Calculated properties

We ran PBE on the Ni$_{3}$Pt$_{2}$(100) surface (C2/m) (t$_{film}$ = 11.2 Å) and found that its total magnetic moment per atom is 0.6 Bohr magnetons per atom.
When GaIn$_{2}$PAs$_{2}$ (Imm2) is calculated with LDA (remark: doubtful: it includes the strain energy of another functional's geometry), the formation energy is -0.2 eV atom⁻¹.
We ran HSE06@PBE on the NbYO$_{4}$(001) surface (P2/c) (t$_{film}$ = 7.9 Å) and found that its EA is 2.8 eV.
We ran PBE on LiAgTa2O6 (R32) (remark: doubtful: the cell and its end members may not have kept one structure) and found that its ΔE$_{mix}$ vs. R-3c AgTaO$_{3}$ and R-3c LiTaO$_{3}$ is 23.55 meV/atom.
When the GaCuPCl(11-20) surface (R3m) (t$_{film}$ = 7.7 Å) is calculated with RPBE (remark: doubtful: it includes the strain energy of another functional's geometry), the surface energy γ is 0.3 J/m2.
We ran PBEsol on Ca$_{2}$Si$_{2}$As$_{3}$Br$_{3}$ (Cm) and found that its lattice parameter along the a axis is 18.77 angstrom, its unit-cell edge length b is 4.078 angstrom, its unit cell dimension c is 7.083 angstrom, its mass density is 3.720 g/cm^3, its average distance from each atom to its closest neighbor is 2.549 angstrom and its cell angle beta (conventional cell) is 98.50 °.
When TiHfN$_{2}$Cl$_{2}$ (Pmm2) is calculated with GLLB-SC (remark: doubtful), the average electron effective mass is 0.70 mₑ.
When the Sn$_{2}$GeSeTe$_{2}$(11-20) surface (P3m1) (t$_{film}$ = 8.5 Å) is calculated with HSEsol, the EA is 4.0 eV.